First-principles data

When CeNi9Si2 (I41/amd) is calculated with r²SCAN, the electrons per atom (filled shells, Si 3p) is 3.1 and the band centre from the Fermi level (filled shells, Si 3p) is -4.87 eV.